DFT results

[r²SCAN+rVV10//rev-vdW-DF2] C–H activation step 1,3-CHD(ad) → c-CH2CHCHCHCHCH(ad) + H(ad) on molybdenum (321), chd: 1,3-cyclohexadiene (remark: not checked against measurements): surface reaction energy ΔE, each adsorbate in its own cell = -0.59 eV
[HISS] SiO2/Si0.5Ge0.5(001) interface with the Si0.5Ge0.5 strained to Si, Si dangling bond (backed by two Si and one Ge, a model of the Pb1 centre) near the interface, 1.0 Å into the Si0.5Ge0.5 from interface 1, total charge +1, reaction: Si-H + H in a bond of the channel → bare Si + H2 (remark: one path at one site in one model; the same calculation in HSE06 missed its lab check): ETS − EFS = 0.70 eV